Ba6ZrSe2S6 (Fm-3m) | DFT-HSE06 (remark: doubtful: it includes the strain energy of another functional's geometry) | formation energy referenced to the Fm-3m phases of Ba6ZrS8 and Ba6ZrSe8: 15.30 meV/atom